Computed values

DFT (r2SCAN) predicts that orthorhombic Al13Ga3 [Amm2] has an absorption of a small sphere in water (400 to 700 nm) of 2.3 μm²/μm³ and an absorption of a small sphere in water (700 to 1350 nm) of 0.89 μm²/μm³.
DFT (r2SCAN) predicts that hexagonal Ge7Ni12Pt2 [P-6] has a mean Bader charge (Ni) of -0.03 e, a mean Bader charge (Pt) of -0.51 e and a mean Bader charge (Ge) of 0.20 e.
hybrid DFT (HSE06) predicts that AlCrTiO6 [P42nm] has a computed band gap of 0.95 eV.
DFT (r2SCAN) predicts that hexagonal B2DyRu3 [P6/mmm] has an electrons per atom (filled shells, Dy 5d) of 2.0, a band centre from the Fermi level (filled shells, Dy 5d) of -2.40 eV, an electrons per atom (filled shells, Ru 4d) of 7.2, a band centre from the Fermi level (filled shells, Ru 4d) of -2.64 eV, an electrons per atom (filled shells, B 2p) of 2.4 and a band centre from the Fermi level (filled shells, B 2p) of -3.88 eV.